First-principles data

| compound | symmetry | case | theory | remark | result |
|---|---|---|---|---|---|
| tetragonal La2Ni2Ga (100) | P4/mbm, no. 127 | 7.2 Å thin film | DFT-r2SCAN | - | E_vac − E_F 2.5 eV |
| monoclinic La8Al2Ge (001) | C2/m, no. 12 | 6.7 Å thin film | HISS | - | computed VBM–CBM gap 0.0 eV |
| Nb2Mn3Pt | P63/mmc | Pd substituting for Pt, 1 in 6 | DFT (LDA) | doubtful: it includes the strain energy of another functional's geometry | substitution energy E_sub 1.0 eV |
| tetragonal Ba4SnF10 | I4/m, no. 87 | - | GAM | - | computed VBM–CBM gap 4.7 eV |